orthorhombic GeO2 (space group Pna21, orthorhombic) by r²SCAN -> nearest neighbours (Ge–O) 1.74 Å